r²SCAN gives copper diffusing by the vacancy mechanism in Ta2AlC [P63/mmc] (Al-site substitutional–vacancy pair, vacancy also on the Al site) a Cu magnetic moment in the lowest-energy configuration of 0.0 μ_B, a ΔV_rel (ground state) of -1.7 Å³, a shortest Cu-Ta distance in the lowest-energy state of 2.83 angstrom and a shortest Cu-Al distance in the lowest-energy state of 2.96 angstrom.